Computed values

Q: What does MS2 give for Ag2Al2SeS3 [C2]?
A: The energy of mixing from AgAlSe2 and AgAlS2 in the I-42d structure is 3.454 meV/atom.